- SiO2 on Ge(001), heterointerface 1: TASK (remark: one small model of the interface; the same calculation in HSE06 missed its lab check) ΔE_V = E_V(Ge) − E_V(a-SiO2) 3.02 eV, E_CBM(a-SiO2) − E_CBM(Ge) 4.75 eV
- WS2(1L)/Ga2S3(1L) stack (polar Ga2S3, α-In2Se3 prototype), 30°-twisted 2×2-on-√3×√3 heterostructure, misfit strain in the polar layer, its tetrahedral side in contact, its dipole directed toward WS2: rev-vdW-DF2 with spin-orbit coupling (remark: not checked against measurements) VBO (WS2 − polar layer) -0.007 eV, WS2 VBM with respect to the vacuum level below the polar layer -7.035 eV, conduction band discontinuity, E_c(WS2) − E_c(polar layer) -0.025 eV, conduction band minimum of WS2 relative to the vacuum level below the polar layer -5.437 eV
- PtSe2(1L)/Ga2S3(1L) stack (polar Ga2S3, α-In2Se3 prototype), (1×1)/(1×1) heterostructure, polar layer lattice-matched by strain and polarized away from the PtSe2 on its six-coordinate side: HSE06 on r²SCAN+rVV10 geometries (remark: not checked against measurements) VBO (PtSe2 − polar layer) 1.622 eV, PtSe2 VBM with respect to the vacuum level below the polar layer -4.478 eV, conduction band discontinuity, E_c(PtSe2) − E_c(polar layer) 1.078 eV, conduction band minimum of PtSe2 relative to the vacuum level below the polar layer -2.443 eV
- stack of SiO2 on relaxed Si0.25Ge0.75(001), heterointerface 2: HSE (remark: one small model of the interface; the alloy is an ordered stand-in; this method missed its lab check) VBO, Si0.25Ge0.75 relative to a-SiO2, E_v(Si0.25Ge0.75) − E_v(a-SiO2) 4.38 eV, conduction band offset, E_C(a-SiO2) − E_C(Si0.25Ge0.75) 2.26 eV
- stack of HfO2/nitrided SiO2 on Si(001), interface 1, the upper (001) face of Si against SiO2: HISS (remark: one small model of the interface; the same calculation in HSE06 missed its lab check) ΔE_V = E_V(Si) − E_V(a-SiO2) 4.27 eV, E_CBM(a-SiO2) − E_CBM(Si) 2.86 eV
- WSe2(1L)/Ga2Se3(1L) stack (polar Ga2Se3, α-In2Se3 prototype), 2×2 on √3×√3 R30°, polar layer lattice-matched by strain and polarized away from WSe2, contact on its octahedral side: r²SCAN+rVV10 (remark: not checked against measurements) VBO (WSe2 − polar layer) 1.035 eV, WSe2 VBM with respect to the vacuum level below the polar layer -4.175 eV, conduction band discontinuity, E_c(WSe2) − E_c(polar layer) 1.260 eV, conduction band minimum of WSe2 relative to the vacuum level below the polar layer -2.477 eV
- stack of amorphous SiO2 on β-Ga2O3(001), heterointerface 2: HSE (remark: one small model of the interface; this method missed its lab check) valence band offset (VBM of β-Ga2O3 less that of amorphous SiO2) -0.05 eV, conduction band offset (CBM of amorphous SiO2 less that of β-Ga2O3) 3.33 eV
- a-Al2O3/a-InGaZn4O7 interface system, heterointerface 2: TASK (remark: one small model of the interface; the same calculation in HSE06 missed its lab check) valence band offset, E_V(a-InGaZn4O7) − E_V(a-Al2O3) 0.29 eV, ΔE_C = E_C(a-Al2O3) − E_C(a-InGaZn4O7) 3.58 eV
- ZrSe2(1L)/In2S3(1L) stack (polar In2S3, α-In2Se3 prototype), 1×1 polar layer strained to the 1×1 ZrSe2 lattice, with its polarization and tetrahedrally coordinated side toward the overlayer: rev-vdW-DF2 with spin-orbit coupling (remark: not checked against measurements) VBO (ZrSe2 − polar layer) -0.080 eV, ZrSe2 VBM with respect to the vacuum level below the polar layer -7.056 eV, conduction band minimum of ZrSe2 relative to the vacuum level below the polar layer -6.811 eV
- a-HfO2/a-Al2O3 interface system, heterointerface 2: r²SCAN (remark: one small model of the interface; the same calculation in HSE06 missed its lab check) valence band offset, E_V(a-HfO2) − E_V(a-Al2O3) -0.34 eV, ΔE_C = E_C(a-Al2O3) − E_C(a-HfO2) 0.27 eV
- a stack of pseudomorphic AlAs on GaAs(001), interface 2: HISS (remark: the same calculation in HSE06 missed its lab check) valence band offset (VBM of GaAs less that of AlAs) 0.56 eV
- stack of SiO2 on the polar faces of GaN, interface 2, N-face GaN(000-1)/SiO2: HISS (remark: one small model of the interface; the same calculation in HSE06 missed its lab check) VBO, GaN relative to a-SiO2, E_v(GaN) − E_v(a-SiO2) 1.29 eV, conduction band offset, E_C(a-SiO2) − E_C(GaN) 3.20 eV
- stack of Al2O3 on GaN(0001), interface 2, N-face GaN(000-1)/Al2O3: HISS (remark: one small model of the interface; the same calculation in HSE06 missed its lab check) VBO, GaN relative to a-Al2O3, E_v(GaN) − E_v(a-Al2O3) 1.71 eV, conduction band offset, E_C(a-Al2O3) − E_C(GaN) 0.74 eV
- stack of Si3N4 on the polar faces of Al0.25Ga0.75N, interface 1, the metal face, (0001), of Al0.25Ga0.75N against Si3N4: HSE (remark: one small model of the interface; this method missed its lab check) VBO, Al0.25Ga0.75N relative to a-Si3N4, E_v(Al0.25Ga0.75N) − E_v(a-Si3N4) -0.73 eV, conduction band offset, E_C(a-Si3N4) − E_C(Al0.25Ga0.75N) 1.45 eV
- a stack of amorphous HfO2 on amorphous SiO2 (model 2), interface 1: TASK (remark: one small model of the interface; the same calculation in HSE06 missed its lab check) valence band offset, E_V(a-HfO2) − E_V(a-SiO2) 0.97 eV, ΔE_C = E_C(a-SiO2) − E_C(a-HfO2) 2.21 eV
- stack of HfO2/SiO2 on Si0.5Ge0.5(001) strained to Si, interface 3, the second interface of SiO2 with HfO2: HSE (remark: one small model of the interface; the alloy is an ordered stand-in; this method missed its lab check) valence band offset, E_V(a-SiO2) − E_V(a-HfO2) -0.64 eV, ΔE_C = E_C(a-HfO2) − E_C(a-SiO2) -1.28 eV
- stack of HfO2/SiO2 on Si0.75Ge0.25(001) strained to Si, interface 4, the lower (001) face of Si0.75Ge0.25 against SiO2: HISS (remark: one small model of the interface; the alloy is an ordered stand-in; the same calculation in HSE06 missed its lab check) VBO, Si0.75Ge0.25 relative to a-SiO2, E_v(Si0.75Ge0.25) − E_v(a-SiO2) 4.61 eV, conduction band offset, E_C(a-SiO2) − E_C(Si0.75Ge0.25) 2.75 eV
- Bi2Se3/α-In2Se3 heterostructure (monolayer on polar monolayer), (1×1)/(1×1) heterostructure, polar layer lattice-matched by strain and polarized away from the Bi2Se3 on its six-coordinate side: HSE06 on r²SCAN+rVV10 geometries (remark: not checked against measurements) VBO (Bi2Se3 − polar layer) 0.658 eV, Bi2Se3 VBM with respect to the vacuum level below the polar layer -5.087 eV, conduction band discontinuity, E_c(Bi2Se3) − E_c(polar layer) 0.516 eV, conduction band minimum of Bi2Se3 relative to the vacuum level below the polar layer -3.688 eV
- stack of h-BN on monolayer MoS2, heterointerface 1: HSE06+D3(BJ) (remark: this method missed its lab check) valence band offset (VBM of monolayer MoS2 less that of h-BN) 0.41 eV, conduction band offset (CBM of h-BN less that of monolayer MoS2) 3.00 eV
- a stack of amorphous HfO2 on amorphous In3GaZn2O8, interface 1: HISS (remark: one small model of the interface; the same calculation in HSE06 missed its lab check) valence band offset, E_V(a-In3GaZn2O8) − E_V(a-HfO2) 0.46 eV, ΔE_C = E_C(a-HfO2) − E_C(a-In3GaZn2O8) 2.71 eV
- HfS2(1L)/Ga2S3(1L) stack (polar Ga2S3, α-In2Se3 prototype), 1×1 polar layer strained to the 1×1 HfS2 lattice, with its polarization and tetrahedrally coordinated side toward the overlayer: rev-vdW-DF2 with spin-orbit coupling (remark: not checked against measurements) VBO (HfS2 − polar layer) -0.864 eV, HfS2 VBM with respect to the vacuum level below the polar layer -7.823 eV, conduction band minimum of HfS2 relative to the vacuum level below the polar layer -6.731 eV
- a-ZrO2/a-Al2O3 interface system, heterointerface 2: HSE (remark: one small model of the interface; this method missed its lab check) valence band offset, E_V(a-ZrO2) − E_V(a-Al2O3) -0.40 eV, ΔE_C = E_C(a-Al2O3) − E_C(a-ZrO2) 0.77 eV
- stack of h-BN on monolayer WSe2, heterointerface 1: HSE06+D3(BJ) (remark: this method missed its lab check) valence band offset (VBM of monolayer WSe2 less that of h-BN) 1.53 eV, conduction band offset (CBM of h-BN less that of monolayer WSe2) 2.25 eV
- stack of SiO2 on 4H-SiC(1-100), heterointerface 2: r²SCAN (remark: one small model of the interface; the same calculation in HSE06 missed its lab check) valence band offset (VBM of 4H-SiC less that of amorphous SiO2) 2.07 eV, conduction band offset (CBM of amorphous SiO2 less that of 4H-SiC) 1.68 eV
- stack of amorphous SiO2 on rutile SnO2(101), heterointerface 2: HSE (remark: one small model of the interface; this method missed its lab check) valence band offset (VBM of rutile SnO2 less that of amorphous SiO2) 0.35 eV, conduction band offset (CBM of amorphous SiO2 less that of rutile SnO2) 4.26 eV
- stack of pseudomorphic Ge on Si0.25Ge0.75(001), heterointerface 2: HISS (remark: the same calculation in HSE06 missed its lab check) valence band offset (VBM of Ge less that of Si0.25Ge0.75) 0.24 eV
- stack of Al2O3 on As-terminated GaAs(001), interface 2, the lower As-terminated (001) face of GaAs against Al2O3: HSE (remark: one small model of the interface; this method missed its lab check) VBO, GaAs relative to a-Al2O3, E_v(GaAs) − E_v(a-Al2O3) 3.64 eV, conduction band offset, E_C(a-Al2O3) − E_C(GaAs) 0.55 eV
- a stack of nitrided SiO2 on Si0.75Ge0.25(110) strained to Si, interface 2: HISS (remark: one small model of the interface; the same calculation in HSE06 missed its lab check) VBO, Si0.75Ge0.25 relative to a-SiO2, E_v(Si0.75Ge0.25) − E_v(a-SiO2) 4.42 eV, conduction band offset, E_C(a-SiO2) − E_C(Si0.75Ge0.25) 2.96 eV
- single MoSe2 sheet placed on a single polar sheet of CuBiP2Se6, commensurate 2×2/1×1 heterobilayer, strain applied to the polar layer, whose dipole points at MoSe2 on its Cu side: optB86b-vdW (remark: not checked against measurements) VBO (MoSe2 − polar layer) 0.118 eV, MoSe2 VBM with respect to the vacuum level below the polar layer -5.794 eV, conduction band discontinuity, E_c(MoSe2) − E_c(polar layer) 0.355 eV, conduction band minimum of MoSe2 relative to the vacuum level below the polar layer -4.273 eV
- stack of SiO2 on Si(110) (model 2), heterointerface 1: HSE (remark: one small model of the interface; this method missed its lab check) ΔE_V = E_V(Si) − E_V(a-SiO2) 3.63 eV, E_CBM(a-SiO2) − E_CBM(Si) 2.72 eV
- GeO2 on Ge(001), heterointerface 1: HSE (remark: one small model of the interface; this method missed its lab check) ΔE_V = E_V(Ge) − E_V(a-GeO2) 3.55 eV, E_CBM(a-GeO2) − E_CBM(Ge) 0.97 eV
- stack of Al2O3 on In0.5Ga0.5As(110), interface 1, the upper (110) face of In0.5Ga0.5As against Al2O3: r²SCAN (remark: one small model of the interface; the alloy is an ordered stand-in; the same calculation in HSE06 missed its lab check) VBO, In0.5Ga0.5As relative to a-Al2O3, E_v(In0.5Ga0.5As) − E_v(a-Al2O3) 3.49 eV, conduction band offset, E_C(a-Al2O3) − E_C(In0.5Ga0.5As) 0.69 eV